Simulation summary

| crystal | symmetry | method | colour parameter L* | a* value | CIELAB b* | C* |
|---|---|---|---|---|---|---|
| Y4BiSbSe2 | P2/m, monoclinic | r²SCAN+rVV10 | 61 | 3 | -8 | 8 |
| LaRhZn | C2/m, monoclinic | r2SCAN meta-GGA | 76 | 2 | -1 | 2 |
| ScPt2Ga2 | P2_1/m, monoclinic | r2SCAN meta-GGA | 74 | -2 | -2 | 2 |
| Y3Pt4Al7 | C2/m | r2SCAN meta-GGA | 81 | -1 | 7 | 7 |
| Y2Cu7Zn3 | P2/m, monoclinic | r2SCAN meta-GGA | 86 | 2 | 21 | 21 |
| Sc4Ir2Cu | R-3m, rhombohedral | r2SCAN meta-GGA | 74 | 0.00 | 8 | 8 |
| Sc2Co2Si | Immm, orthorhombic | r2SCAN meta-GGA | 78 | 0.00 | 3 | 3 |
| Mg5Ag | P-62m, hexagonal | r2SCAN meta-GGA | 95 | 0.00 | -1 | 1 |
| BaRhIn3Sn | Pmma, orthorhombic | r2SCAN meta-GGA | 81 | -1 | 4 | 4 |
| Au5InGa | P4/mmm, tetragonal | r2SCAN meta-GGA | 90 | -1 | 10 | 10 |
| Ba2Sc2Sb2S | I4/mmm, tetragonal | r²SCAN+rVV10 | 64 | 3 | -2 | 3 |
| Hf2CuGe2 | C2/m, monoclinic | r2SCAN meta-GGA | 75 | -1 | 2 | 2 |
| Ti6PdSe2 | P-62m, hexagonal | r2SCAN meta-GGA | 80 | 2 | 4 | 5 |
| Fe15Ni | Pm-3m, cubic | r2SCAN meta-GGA | 78 | -1 | 4 | 4 |
| ZrMnCo2Ir2Al2 | P-4m2, tetragonal | r2SCAN meta-GGA | 76 | -2 | 2 | 3 |
| SrHfRh | P4/nmm | r2SCAN meta-GGA | 74 | 7 | 1 | 7 |
| Sc3TiAl4 | P4/mmm | r2SCAN meta-GGA | 81 | -1 | 4 | 4 |
| SrPdAuGa2 | P4/nmm | r2SCAN meta-GGA | 89 | -3 | 5 | 5 |
| PtRh5Te8 | F-43m | r2SCAN meta-GGA | 76 | 0.00 | 4 | 4 |
| EuMn2O5 | Pbam, orthorhombic | r²SCAN+U | 56 | 0.00 | 0.00 | 0.00 |
| Tl2Te2Se3 | C2/m, monoclinic | r²SCAN+rVV10 | 66 | 2 | -3 | 4 |
| Mn2Co2NiRhAl2 | P-4m2, tetragonal | r2SCAN meta-GGA | 77 | -3 | 5 | 6 |
| Sr2Au3As | Fmmm | r2SCAN meta-GGA | 75 | 1 | 6 | 6 |
| Zr2Pd9Cu | P4/mmm, tetragonal | r2SCAN meta-GGA | 83 | -5 | 2 | 5 |